{"formula": "AmSn3I8", "sg": "P3m1", "xc": "r2SCAN+rVV10", "mean electron effective mass [electron masses]": 0.40}